First-principles data

Q: What does WC give for YbNi$_2$Ge$_2$ (space group No. 139) (+3% axial strain in the [001] direction)?
A: The density of electronic states g(E) within roughly 0.2 eV on either side of the Fermi level is 1.435 states/eV per atom.

Task: estimate the DFT (PBEsol) result for Ge$_2$Si$_2$C (space group No. 44).
Answer: density of electronic states g(E) within roughly 0.2 eV on either side of the Fermi level 0.126 states/eV per atom

Task: estimate the DFT-LDA result for tin monosulfide (space group No. 38).
Answer: density of electronic states g(E) within roughly 0.2 eV on either side of the Fermi level 0.053 states/eV per atom

Q: What does r²SCAN+rVV10 give for Zr$_2$Nb$_2$B$_3$ (space group No. 12)?
A: The density of electronic states g(E) within roughly 0.2 eV on either side of the Fermi level is 0.457 states/eV per atom.

Task: estimate the r2SCAN meta-GGA result for ordered MnAl$_{1.5}$Ga$_{1.5}$ (space group No. 21) (+2.4% (001) biaxial strain).
Answer: density of electronic states g(E) within roughly 0.2 eV on either side of the Fermi level 0.399 states/eV per atom, spin polarization around the Fermi energy 9.90 % and maximum spin magnetic moment on a single atom 2.846 μB

Task: estimate the r²SCAN+SOC result for Zr$_4$Ti$_2$TaBi (space group No. 38).
Answer: density of electronic states g(E) within roughly 0.2 eV on either side of the Fermi level 1.122 states/eV per atom

Q: What does DFT-LDA give for CuGa2S4 (space group P-3m1) (on the lattice of CrGa2S4)?
A: The density of electronic states g(E) within roughly 0.2 eV on either side of the Fermi level is 0.404 states/eV per atom.

Q: What does r²SCAN+SOC give for ordered Mo$_{0.5}$W$_{0.5}$CuRh (space group No. 44)?
A: The density of electronic states g(E) within roughly 0.2 eV on either side of the Fermi level is 0.968 states/eV per atom.

Q: What does DFT (PBEsol) give for NbW8 (space group I4/mmm) (+3% biaxial strain in the (001) plane, other dimensions held)?
A: The density of electronic states g(E) within roughly 0.2 eV on either side of the Fermi level is 0.418 states/eV per atom, the energy difference ΔE with respect to the unstrained lattice is 58.78 meV per atom and the average in-plane stress (tensile positive) is 18.61 GPa.

Task: estimate the r2SCAN meta-GGA result for Cd4SSeTe2 (space group Cmmm).
Answer: density of electronic states g(E) within roughly 0.2 eV on either side of the Fermi level 0.257 states/eV per atom

Q: What does DFT (PBEsol) give for PtAg$_2$CuAl$_4$ (space group No. 156)?
A: The density of electronic states g(E) within roughly 0.2 eV on either side of the Fermi level is 0.186 states/eV per atom.

Q: What does MGGAC give for MoCo (space group No. 221) (remark: not the ground state)?
A: The density of electronic states g(E) within roughly 0.2 eV on either side of the Fermi level is 0.776 states/eV per atom, the average Fermi velocity is 5.156 10⁵ m/s, the spin polarization around the Fermi energy is 16.89 % and the maximum spin magnetic moment on a single atom is 1.845 μB.

Q: What does DFT (PBEsol) give for TiHg (space group No. 129)?
A: The density of electronic states g(E) within roughly 0.2 eV on either side of the Fermi level is 1.032 states/eV per atom, the average Fermi velocity is 2.854 10⁵ m/s, the spin polarization around the Fermi energy is 17.18 % and the maximum spin magnetic moment on a single atom is 0.219 μB.

Q: What does SCAN give for PbGeSi (space group No. 164) (remark: doubtful)?
A: The density of electronic states g(E) within roughly 0.2 eV on either side of the Fermi level is 0.487 states/eV per atom.

Task: estimate the AM05 result for ordered Pd$_2$In$_{0.5}$Ga$_{2.5}$ (space group No. 8).
Answer: density of electronic states g(E) within roughly 0.2 eV on either side of the Fermi level 0.296 states/eV per atom

Task: estimate the BLYP result for MnGa$_2$Al$_6$ (space group No. 189) (+2% axial strain in the [0001] direction) (remark: doubtful).
Answer: density of electronic states g(E) within roughly 0.2 eV on either side of the Fermi level 0.353 states/eV per atom

Q: What does WC give for Hf$_3$TaC$_2$N$_2$ (space group No. 166) (remark: doubtful: the k-mesh, or the interpolation on it, may be too coarse)?
A: The density of electronic states g(E) within roughly 0.2 eV on either side of the Fermi level is 0.273 states/eV per atom.

Q: What does rev-vdW-DF2 give for AgSnAs (space group No. 166)?
A: The density of electronic states g(E) within roughly 0.2 eV on either side of the Fermi level is 0.312 states/eV per atom.

Q: What does DFT-LDA give for ordered Hf$_{0.5}$Zr$_{0.5}$ (space group No. 187) (+2% (0001) biaxial strain)?
A: The density of electronic states g(E) within roughly 0.2 eV on either side of the Fermi level is 0.980 states/eV per atom, the average Fermi velocity is 2.938 10⁵ m/s, the energy difference ΔE with respect to the unstrained lattice is 9.209 meV per atom and the average in-plane stress (tensile positive) is 3.509 GPa.

Q: What does r²SCAN+D3(BJ) give for HfZr$_2$S$_3$Te$_3$ (space group No. 8) (+1.2% (001) biaxial strain)?
A: The density of electronic states g(E) within roughly 0.2 eV on either side of the Fermi level is 0.143 states/eV per atom, the energy difference ΔE with respect to the unstrained lattice is 2.454 meV per atom and the average in-plane stress (tensile positive) is 1.290 GPa.

Task: estimate the N12 result for Co$_2$RuNi$_2$Al$_5$ (space group No. 99) (uniaxial ε_[001] = -4.5%, ε$_⊥$ = 0).
Answer: density of electronic states g(E) within roughly 0.2 eV on either side of the Fermi level 0.416 states/eV per atom, spin polarization around the Fermi energy 1.49 %, maximum spin magnetic moment on a single atom 0.246 μB, energy difference ΔE with respect to the unstrained lattice 26.98 meV per atom and applied uniaxial stress (σ > 0 for tension) -17.86 GPa

Q: What does PBEsol+SOC give for Ru$_4$Co$_5$ (space group No. 139) (remark: doubtful)?
A: The density of electronic states g(E) within roughly 0.2 eV on either side of the Fermi level is 1.379 states/eV per atom, the maximum spin magnetic moment on a single atom is 0.726 μB and the largest orbital moment magnitude on any atom is 0.046 μB.

Task: estimate the MS-B86bl result for Ta$_3$Cu$_4$ (space group No. 139).
Answer: density of electronic states g(E) within roughly 0.2 eV on either side of the Fermi level 0.708 states/eV per atom

Q: What does DFT (PBEsol) give for As$_2$S$_2$Te (space group No. 139)?
A: The density of electronic states g(E) within roughly 0.2 eV on either side of the Fermi level is 0.210 states/eV per atom.